Computed values

At the r2SCAN molecular dynamics level, the recoil ejection of H from the surface of silicon (100) (clean p(2×2) asymmetric-dimer starting surface, HF uptake 5.1 nm⁻²) (outermost H atom with 1 H-Si bond to the surface, recoil along the outward surface normal, 1.18 nm² cell, 0 K) (remark: this method missed its lab check on differences between elements' cohesive energies; from the kinematics of one elastic head-on hit from behind, so not a sputtering threshold) shows a min. He ion impact energy for threshold recoil of 5.62 eV, a min. Ne ion impact energy for threshold recoil of 19.9 eV, a min. Ar ion impact energy for threshold recoil of 37.6 eV, a min. Kr ion impact energy for threshold recoil of 76.9 eV, a min. Xe ion impact energy for threshold recoil of 119 eV and a lowest primary electron energy able to impart the threshold recoil of 1.66 keV.